DFT results

the gas-phase ion-pair formation e⁻ + PdCpH → PdH⁺ + Cp⁻ + e⁻ by B2GP-PLYP-D3(BJ)//ωB97X-D3(BJ) (remark: not checked against measurements) -> thermochemical reaction threshold ΔE(0 K) 9.07 eV